First-principles data

When A15 Mo3Pt is calculated with revTPSS, the density of states within about 0.4 eV of the Fermi level is 1.003 states/eV per atom.

We ran r2SCAN+D3(BJ) on I substituting for S in HfSnS2Te2 [P-3m1] (1 in 8) and found that its density of states within about 0.4 eV of the Fermi level is 0.280 states/eV per atom.

When Ba3Zn11 [Immm] is calculated with GGA-PBEsol, the density of states within about 0.4 eV of the Fermi level is 0.485 states/eV per atom, the shear modulus (Hill average) is 17.91 GPa, the Young's modulus (Hill average) is 47.56 GPa, the highest zone-centre vibration of the computed cell is 165.4 cm⁻¹, the Poisson's ratio (Hill average) is 0.328 and the longitudinal speed of sound in a polycrystal is 3.292 km/s.

When a neutral N monovacancy (VN) in Ti3NbN [Pm-3m] (supercell of 35 atoms) is calculated with r2SCAN+D3(BJ)+SOC, the density of states within about 0.4 eV of the Fermi level is 0.707 states/eV per atom.